Calculated properties

[DFT-r2SCAN] Co9LaMg2 (R-3m): saturation magnetisation μ_0M_s = 0.98 T, spin polarization at EF = -64 %